Calculated properties

When Pd (Fm-3m) (-3% biaxial strain in the (001) plane, other dimensions held) is calculated with GGA-PBEsol, the phonon-limited in-plane resistivity ρab at 300 K is 6.499 uOhm cm, the c-axis electron-phonon resistivity at 300 K is 6.300 uOhm cm, the electron-phonon coupling parameter is 0.317 and the electron mean free path λ (300 K) is 8.795 nm. Experimentally, unstrained Pd (Fm-3m) has a resistivity of 10.54 μΩ cm (293 K). Experimentally, unstrained Pd (fcc, Fm-3m) has a resistivity of 10.8 μΩ cm (273 K). We ran GGA-PBEsol on MAX-phase GaTi2C (remark: doubtful) and found that its phonon-limited in-plane resistivity ρab at 300 K is 10.02 uOhm cm, its c-axis electron-phonon resistivity at 300 K is 44.15 uOhm cm, its electron-phonon coupling parameter is 0.174 and its electron mean free path λ (300 K) is 12.71 nm. We ran GGA-PBEsol on Cu (Fm-3m, No. 225) ([111] axis strained uniaxially by +1%) and found that its phonon-limited in-plane resistivity ρab at 300 K is 1.678 uOhm cm, its c-axis electron-phonon resistivity at 300 K is 1.711 uOhm cm, its electron-phonon coupling parameter is 0.119 and its electron mean free path λ (300 K) is 40.01 nm. Measurements on unstrained Cu (Fm-3m) find an electron–phonon coupling constant of 0.13 (average over Fermi surface). Measurements on unstrained Cu (cubic, Fm-3m) find a resistivity of 1.68 μΩ cm (293 K). Measurements on unstrained Cu (fcc, Fm-3m) find a resistivity of 1.69 μΩ cm (298 K). When B11 AgZr is calculated with r²SCAN, the phonon-limited in-plane resistivity ρab at 300 K is 15.37 uOhm cm, the c-axis electron-phonon resistivity at 300 K is 18.05 uOhm cm, the electron-phonon coupling parameter is 0.281 and the electron mean free path λ (300 K) is 8.638 nm. When AgPt (I4_1/amd, No. 141) is calculated with GGA-PBEsol, the phonon-limited in-plane resistivity ρab at 300 K is 12.15 uOhm cm, the c-axis electron-phonon resistivity at 300 K is 11.76 uOhm cm, the electron-phonon coupling parameter is 0.165 and the electron mean free path λ (300 K) is 13.48 nm. We ran r²SCAN on delta′-NbN (P6_3/mmc, No. 194) (at a pressure of 4 GPa) and found that its phonon-limited in-plane resistivity ρab at 300 K is 18.51 uOhm cm, its c-axis electron-phonon resistivity at 300 K is 14.84 uOhm cm, its electron-phonon coupling parameter is 0.181 and its electron mean free path λ (300 K) is 16.09 nm. In the lab, NbN (phase not stated) at ambient pressure shows a resistivity of 58 μΩ cm and an electron–phonon coupling constant of 0.95 (femtosecond pump-probe reflectivity). We ran r²SCAN on α-NiS (P63/mmc) and found that its phonon-limited in-plane resistivity ρab at 300 K is 55.34 uOhm cm, its c-axis electron-phonon resistivity at 300 K is 29.36 uOhm cm, its electron-phonon coupling parameter is 0.718 and its electron mean free path λ (300 K) is 3.171 nm. We ran GGA-PBEsol on Os2Al3 (I4/mmm) and found that its phonon-limited in-plane resistivity ρab at 300 K is 10.68 uOhm cm, its c-axis electron-phonon resistivity at 300 K is 42.48 uOhm cm, its electron-phonon coupling parameter is 0.241 and its electron mean free path λ (300 K) is 11.07 nm. We ran r²SCAN on MoHfN2 (P-6m2, No. 187) (remark: doubtful) and found that its phonon-limited in-plane resistivity ρab at 300 K is 55.40 uOhm cm, its c-axis electron-phonon resistivity at 300 K is 301.8 uOhm cm, its electron-phonon coupling parameter is 0.238 and its electron mean free path λ (300 K) is 7.125 nm. We ran GGA-PBEsol on fluorite-type PtSn2 (Fm-3m) (-1.5% uniaxial strain along [111]) and found that its phonon-limited in-plane resistivity ρab at 300 K is 11.50 uOhm cm, its c-axis electron-phonon resistivity at 300 K is 11.76 uOhm cm, its electron-phonon coupling parameter is 0.338 and its electron mean free path λ (300 K) is 13.57 nm. We ran GGA-PBEsol on D022 Al3Ta (I4/mmm, No. 139) (remark: doubtful) and found that its phonon-limited in-plane resistivity ρab at 300 K is 24.31 uOhm cm, its c-axis electron-phonon resistivity at 300 K is 22.44 uOhm cm, its electron-phonon coupling parameter is 0.121 and its electron mean free path λ (300 K) is 30.10 nm. In experiments on it, the resistivity is 141.9 μΩ cm. We ran GGA-PBEsol on Al3Ni2 (P-3m1, No. 164) (constrained to the Pt2Al3 lattice) and found that its phonon-limited in-plane resistivity ρab at 300 K is 7.598 uOhm cm, its c-axis electron-phonon resistivity at 300 K is 11.91 uOhm cm, its electron-phonon coupling parameter is 0.187 and its electron mean free path λ (300 K) is 18.85 nm.